Simulation summary

* As₂BaCu₄ [#65], (100) in-plane biaxial strain of -1.2%: GGA-PBEsol (remark: doubtful) energy difference ΔE with respect to the unstrained lattice 2.249 meV atom⁻¹
* AlInGa2As3Sb [Amm2]: LDA (remark: without LO-TO splitting) ω_max(Γ) 329 cm^-1
* AsBaFMg [#129]: vdW-DF2 mean atomic volume 25 Å³/atom
* GeHgIn₂Sr [#107]: rev-vdW-DF2 mean atomic volume 28 Å³/atom